Calculated properties

(0001) surface of α-quartz SiO2 bearing 9.7 geminal silanols per nm², with 4.2 HCl per nm² added, recoil ejection of H2O from the surface, one run with H2O recoiling as a unit at an initial 7.016 eV along the outward normal, bound to the surface by 1 O–Si bond, its O starting 3.30 Å below the uppermost atom, 1.44 nm² supercell at 0 K
functional: r²SCAN molecular dynamics
remark: may be off, as the trajectory didn't conserve energy well
Δz of H2O at 197.91 fs: 3.51 Å
Δz of H2O at 220.92 fs: 4.01 Å
Δz of H2O at 241.45 fs: 4.51 Å